Computed values

Na3BS3 in C2/c by r²SCAN+rVV10 => incompressibility 25 GPa
KAgP2O6 in P21/c by hybrid DFT (HSE06) => calculated VBM–CBM gap 4.8 eV
Nb6AuSb in Pm-3, (100) surface by DFT (r2SCAN) => specific surface energy 2.0 J m⁻²
ilmenite CdSnO3 in R-3 by r²SCAN+rVV10 => calculated VBM–CBM gap 1.8 eV [experiment: band gap 3.07 eV (ilmenite)]
LiNbO3-type O3SnZn in R3c, face: (0 1 2) by a learned potential, on slabs that it relaxed and DFT didn't => area-weighted surface energy of the Wulff shape (MLIP-relaxed slabs, no DFT relaxation) 1.80 J m⁻², relative area of the predominant {hkl} family on the equilibrium crystal shape (ECS), from MLIP-optimized slabs without DFT reoptimization 41 %, Wulff shape flatness (MLIP-relaxed slabs, no DFT relaxation) 1, elongation of the Wulff polyhedron based on surface slabs relaxed by a machine-learned force field instead of DFT 1, Wulff shape sphericity (MLIP-relaxed slabs, no DFT relaxation) 0.96, A({012})/A_total in the Wulff construction (slabs relaxed by MLIP only, not DFT) 0.00 %
Gd3In5O12 in Ia-3d, ion: O, by: vacancy, directions: 3 by BEEF-vdW (on a learned potential's structures, which DFT didn't relax again where its forces were small, with any size correction from that potential's own relaxations) (remark: here with no correction for the supercell's size) => 3D percolation barrier for vacancy-mediated O migration 0.55 eV
Hf15O32Ru(1-11) slab in P1 by DFT (r2SCAN) (remark: may be polar) => specific surface energy 1.6 J m⁻²
CdZn2TeSe2 in Cmc21 by r²SCAN+rVV10 => E_form -0.7 eV/atom
Au2GaMg(11-22) slab in P6_3/mmc by DFT (r2SCAN) => electron work function 4.2 eV
Ge2LaNi(111) slab in Cmcm, NM calculation by DFT (r2SCAN) => electron work function 3.9 eV
Fe8Mn(001) slab in I4/mmm by DFT (r2SCAN) => specific surface energy 1.8 J m⁻²
N4Ti4U in I4/m by DFT (r2SCAN) => volume per atom 12 Å³ per atom